Computed values

With HSE06 ΔSCF, we obtain for a Si atom (bonded to 1 O at 1.63 Å, 1 F at 1.64 Å and 2 Si at 2.33 to 2.34 Å; bonded to the added F; 1.3 Å into the Si from the interface) at a regular Si-Si bond with added 2 F (charge 0; 1.3 Å into the Si from the interface) in a stack of nitrided SiO₂ film on the Si(001) substrate (remark: atoms' shifts narrowly missed their lab check; one small model of the interface; the frozen core made Si's shifts 12% too large in test molecules) a core-level Si 2p binding-energy shift (relative to the mean line inside the Si without the defect) of 2.13 eV.